{"formula": "gallium(III) phosphide", "case": "Ga-site Hf, charge 0, spin 1/2, about D2 symmetry, nucleus: P with 3 Ga at 2.35 to 2.36 Å and 1 Hf at 2.49 Å, 2.49 Å from the atom with the most spin, mean of 4 alike", "xc": "HSE06", "remark": "the isotropic part lacks core polarization", "weakest principal phosphorus-31 hyperfine coupling [MHz]": -45.5, "intermediate-magnitude principal value of the ³¹P hyperfine tensor [MHz]": -49.9, "largest-magnitude eigenvalue of A(³¹P) [MHz]": -52.2}
{"formula": "zincblende Si0.5Ge0.5", "case": "Si-site Sb neighboring Ge-site P, an ordered alloy, charge +1, spin 1/2, about C3v symmetry, nucleus: P with 3 Si at 2.29 Å and 1 Sb at 2.76 Å, part of the defect and with the most spin", "xc": "HSE06", "remark": "the isotropic part lacks core polarization", "weakest principal phosphorus-31 hyperfine coupling [MHz]": 471, "intermediate-magnitude principal value of the ³¹P hyperfine tensor [MHz]": 471, "largest-magnitude eigenvalue of A(³¹P) [MHz]": 714}
{"formula": "indium(III) phosphide", "case": "In-on-P antisite defect, charge +3, spin 1/2, about Cs symmetry, nucleus: P with 4 In at 2.56 to 2.60 Å, 3.31 Å from the atom with the most spin, mean of 2 alike", "xc": "HSE06", "remark": "this charge is never the stable one; the isotropic part lacks core polarization", "weakest principal phosphorus-31 hyperfine coupling [MHz]": 85.7, "intermediate-magnitude principal value of the ³¹P hyperfine tensor [MHz]": 87.6, "largest-magnitude eigenvalue of A(³¹P) [MHz]": 165}